According to HSE06 hybrid DFT, SrCa3O4 in P-43m (remark: doubtful: it includes the strain energy of another functional's geometry) has a CaO–SrO mixing energy (F-43m endmembers as reference) of 11.04 meV/atom.